DFT results

TaTi<sub>2</sub> [Cmmm, #65]
functional: WC
near-Fermi-level density of states (DOS, window half-width ≈ 0.2 eV): 2.053 states/eV per atom